Computed values

Compound & Symmetry & Case & Theory & Remark & Result \\
\hline
In$_2$B$_2$As$_3$Bi & Fmm2, orthorhombic & - & HSE & - & DOS within ~0.2 eV of E$_F$ 0.331 states/eV per atom \\
PdAu2 & C2/m & -3.6% uniaxial strain along [010] & HSE & - & DOS within ~0.2 eV of E$_F$ 0.229 states/eV per atom \\
GaCuHf & P-62m, hexagonal & - & r2SCAN+SOC & - & DOS within ~0.2 eV of E$_F$ 0.256 states/eV per atom \\
ordered Sr$_{0.5}$Ca$_{0.5}$AuSi & P-3m1, trigonal & - & r²SCAN & - & DOS within ~0.2 eV of E$_F$ 0.624 states/eV per atom \\
TaHfVS$_6$ & R3, rhombohedral & - & r2SCAN+D3(BJ) & - & DOS within ~0.2 eV of E$_F$ 0.394 states/eV per atom; degree of spin polarisation around E$_F$ 99.19 %; maximum site-projected spin moment 1.710 Bohr magnetons \\
ReMoS$_4$ & P-6m2, hexagonal & constrained to the MoReSe$_4$ lattice & LAK & - & DOS within ~0.2 eV of E$_F$ 0.402 states/eV per atom \\
Ti$_5$Co$_4$Nb & P4/mmm, tetragonal & - & TPSS & - & DOS within ~0.2 eV of E$_F$ 0.780 states/eV per atom; degree of spin polarisation around E$_F$ 35.37 %; maximum site-projected spin moment 1.133 Bohr magnetons \\
HfZrVTe6 & R3 & - & vdW-DF & - & DOS within ~0.2 eV of E$_F$ 0.500 states/eV per atom; degree of spin polarisation around E$_F$ 64.56 %; maximum site-projected spin moment 1.742 Bohr magnetons \\
TaGeW$_2$Si$_2$ & Amm2, orthorhombic & - & r²SCAN & - & DOS within ~0.2 eV of E$_F$ 0.543 states/eV per atom \\
ZnRh$_3$Ca$_2$ & R-3m, rhombohedral & uniaxial strain ε = +2% along [0001] & WC & - & DOS within ~0.2 eV of E$_F$ 0.969 states/eV per atom \\
LaIn$_2$NaP$_2$ & P-3m1, trigonal & - & LDA & - & DOS within ~0.2 eV of E$_F$ 0.661 states/eV per atom \\
Ni3In2Se2 & R-3m & - & r2SCAN+rVV10 & - & DOS within ~0.2 eV of E$_F$ 0.509 states/eV per atom \\
ordered Hf$_{0.5}$Ti$_{0.5}$IrCoGa & P-4m2, tetragonal & - & LDA & doubtful: it relaxed to a cell whose proportions differ from the given one's by over 8% & DOS within ~0.2 eV of E$_F$ 0.308 states/eV per atom; maximum site-projected spin moment 0.000 Bohr magnetons \\
InTi$_7$N$_2$ & Fm-3m, cubic & - & rMS-RPBEl & - & DOS within ~0.2 eV of E$_F$ 1.062 states/eV per atom \\
TiHf$_2$Te$_6$ & C2/m, monoclinic & -1% biaxial strain parallel to (100) & HSE06+D3(BJ) & - & DOS within ~0.2 eV of E$_F$ 0.149 states/eV per atom \\
vanadium ditelluride & Pnnm, orthorhombic & - & r²SCAN & not the ground state & DOS within ~0.2 eV of E$_F$ 0.387 states/eV per atom; maximum site-projected spin moment 1.367 Bohr magnetons \\
Te3As4 & R-3m & -2.4% biaxial strain in the (0001) plane & rev-vdW-DF2 & - & DOS within ~0.2 eV of E$_F$ 0.148 states/eV per atom; strain energy 8.950 meV/atom; average in-plane stress (σ$_{xx}$ + σ$_{yy}$)/2 (tensile > 0) -2.141 GPa \\
AgCrHf$_2$ & P4/mmm, tetragonal & - & vdW-DF3-opt2 & - & DOS within ~0.2 eV of E$_F$ 0.930 states/eV per atom; Fermi velocity averaged over the Fermi surface 3.188 10⁵ m/s \\
AuV & P4/mmm, tetragonal & - & OFR2 & - & DOS within ~0.2 eV of E$_F$ 1.230 states/eV per atom; Fermi velocity averaged over the Fermi surface 3.436 10⁵ m/s \\
Ga$_2$Pu & P6/mmm, hexagonal & - & WC & - & DOS within ~0.2 eV of E$_F$ 1.929 states/eV per atom; Fermi velocity averaged over the Fermi surface 1.499 10⁵ m/s; degree of spin polarisation around E$_F$ 68.47 %; maximum site-projected spin moment 4.969 Bohr magnetons \\
Zn$_6$IrSrBa & P3m1, trigonal & - & GGA-PBEsol & - & DOS within ~0.2 eV of E$_F$ 0.480 states/eV per atom \\
Ag$_4$Au$_4$Si & I4/mmm, tetragonal & - & r2SCAN+SOC & - & DOS within ~0.2 eV of E$_F$ 0.275 states/eV per atom \\
Co$_2$Ta & Fd-3m, cubic & - & HISS & - & DOS within ~0.2 eV of E$_F$ 0.636 states/eV per atom; degree of spin polarisation around E$_F$ -2.55 %; maximum site-projected spin moment 1.737 Bohr magnetons \\
Ta$_2$SiSeTe & P3m1, trigonal & uniaxial strain ε = +2% along [1-100] & r2SCAN+D3(BJ) & - & DOS within ~0.2 eV of E$_F$ 0.264 states/eV per atom; strain energy 3.570 meV/atom; tension-positive uniaxial stress 2.677 GPa \\